First-principles data

| Crystal | Symmetry | System | Theory | Energy above hull after full Mg removal [meV/atom] |
|---|---|---|---|---|
| Mg4Mn5As6O24 | P2_1/c, no. 14 | element: Mg | r2SCAN+U | 87 |